Nb$_2$Sn$_2$Te$_5$SSe$_2$ in Cm, monoclinic by HSE03 (remark: doubtful: it includes the strain energy of another functional's geometry) => alloy formation enthalpy from the Pm parent compounds NbSnS$_3$Se and NbSnTe$_3$Se 8.234 meV atom⁻¹
NbSnTeS2Se in Cm by HSE06+D3(BJ) (remark: doubtful: it includes the strain energy of another functional's geometry) => alloy formation enthalpy from the Pm parent compounds NbSnS$_3$Se and NbSnTe$_3$Se 39.17 meV atom⁻¹
NbSnTe$_2$SSe in Pm, monoclinic by PET-OMat-S (machine-learned potential) (remark: doubtful: it includes the strain energy of another functional's geometry) => alloy formation enthalpy from the Pm parent compounds NbSnS$_3$Se and NbSnTe$_3$Se 13.03 meV atom⁻¹